{"compound": "Ca3Pr4C2Br10", "space_group": "P-1", "method": "r2SCAN+rVV10", "shear modulus [GPa]": 13, "Young's modulus [GPa]": 32}
{"compound": "La2Pt", "space_group": "Pnma", "method": "DFT-r2SCAN", "energy of formation [eV/atom]": -0.81}